Crystal  Symmetry  System  Method  Remark  Substitution energy [eV]
trigonal HfSn₂S₆  No. 164  bromine at the sulfur position (site 1 of 3), 1 in 24  rev-vdW-DF2  -  -0.04
LaY2Sc3O9  P1  Ca substituting for Y (site 1 of 2), 1 in 4  MS2  doubtful: it includes the strain energy of another functional's geometry  3.58
monoclinic HfTi₅N₄O₆  No. 8  vanadium at the titanium position (site 2 of 5), 1 in 15  hybrid DFT (HSE06)  -  1.85
D03 Fe3Ga  Fm-3m  Hg substituting for Ga, 1 in 8  r2SCAN+rVV10  -  1.84
WSi4C5  R3m  P substituting for Si (site 4 of 4), 1 in 16  hybrid DFT (HSE06)  doubtful: the cells may differ in a second way, such as a distortion that only some of them made, so their differences needn't come from the stated change  0.40
ZrSnS₄  -  gallium at the tin position in a sheet, 1 in 6  hybrid DFT (HSE06)  -  1.00
tetragonal TaNi₆Zn  No. 123  tin at the tantalum position, 1 in 4  DFT-PBEsol  -  1.24
rhombohedral Na₂CdSnCl₆  No. 146  selenium at the chlorine position (site 1 of 2), 1 in 24  hybrid DFT (HSE06)  -  2.32
trigonal Hf₂ZrTi₂S₁₀  No. 156  chlorine at the sulfur position (site 8 of 10), 1 in 30  r2SCAN+rVV10  -  -0.08
trigonal Ti₃Fe₈Al  No. 156  manganese at the titanium position (next to 1 Al, 12 Fe and 3 Ti), 1 in 9  optPBE-vdW  doubtful: it includes the strain energy of another functional's geometry  1.23
Ge5Si7  Pm  As substituting for Ge (site 1 of 5), 1 in 10  DFT (r2SCAN)  -  0.63
trigonal Nb₃MoAl₂C₂  No. 156  vanadium at the niobium position (site 1 of 3), 1 in 12  DFT-PBEsol  -  0.23
monoclinic WAlO₄  No. 12  selenium at the tungsten position, 1 in 6  DFT-PBEsol  -  5.16
kesterite copper zinc germanium sulfide  No. 82  lead at the copper position (site 1 of 2), 1 in 8  WC  doubtful: it includes the strain energy of another functional's geometry  2.12
rhombohedral Sc₈C₃O  No. 166  indium at the scandium position (next to 3 C), 1 in 16  DFT-PBEsol  -  1.46
V2MoAl  P42/mmc  Ta substituting for Mo, 1 in 8  DFT-PBEsol  -  0.44
tetragonal Hf₅Te₄  No. 87  strontium at the hafnium position (13-fold site), 1 in 15  r2SCAN+SOC  doubtful: it includes the strain energy of another functional's geometry  0.68
Sn2TiO4  P42/mbc  Cd substituting for Ti, 1 in 4  DFT (r2SCAN)  doubtful: it includes the strain energy of another functional's geometry  6.93
rhombohedral ordered In₀.₆₂₅Al₀.₃₇₅As  No. 160  nitrogen at the arsenic position (site 3 of 8), 1 in 24  DFT (LDA)  doubtful: it includes the strain energy of another functional's geometry  0.56
orthorhombic HfPtSi  No. 62  niobium at the hafnium position, 1 in 8  vdW-DF3-opt1  doubtful: it includes the strain energy of another functional's geometry  0.93
tetragonal TiNbMo₆  No. 123  manganese at the molybdenum position (site 2 of 3), 1 in 24  DFT-PBEsol  -  0.59
trigonal Pd₁₃Al₉  No. 164  cobalt at the palladium position (site 1 of 4), 1 in 26  PET-OMat-S (machine-learned potential)  -  1.19
monoclinic HgGa₄Sb₄Se  No. 8  tellurium at the antimony position (site 4 of 4), 1 in 12  SCAN+rVV10  doubtful: it includes the strain energy of another functional's geometry  0.38
orthorhombic BaLa₃In₂  No. 26  tin at the indium position (10-fold site), 1 in 8  MS-PBEl  doubtful: it includes the strain energy of another functional's geometry  -0.68
chalcopyrite cadmium silicon arsenide  -  scandium at the cadmium position, 1 in 8  DFT-PBEsol  -  -0.49
monoclinic tantalum triselenide (TaSe₃)  No. 11  yttrium at the tantalum position (site 2 of 2), 1 in 8  vdW-DF-C09  doubtful: it includes the strain energy of another functional's geometry  -1.30
Ruddlesden–Popper Sr₃V₂O₇  -  bromine at the oxygen position (site 2 of 3), 1 in 28  hybrid DFT (HSE06)  doubtful: the cells may be in different spin or electronic states, so their differences needn't come from the stated change  -2.67
Ruddlesden-Popper Ba₂ZrO₄  -  germanium at the oxygen position (next to 1 Zr), 1 in 20  DFT-PBEsol  -  7.98
cubic bismuth orthosilicate (Bi₄Si₃O₁₂)  No. 220  chromium at the silicon position, 1 in 6  DFT-PBEsol  doubtful: two programs disagree under PBEsol  3.62
trigonal In₅Al₃P₅As₃  No. 156  tellurium at the arsenic position (site 1 of 3), 1 in 9  DFT-PBEsol  -  0.80
cubic calcium metasilicate perovskite  -  rhodium at the calcium position, 1 in 8  DFT (r2SCAN)  -  8.79
monoclinic Sn₃Ge₈Si₃  No. 8  gallium at the germanium position (site 5 of 8), 1 in 16  PET-MAD-S 1.6 (machine-learned potential)  -  -0.24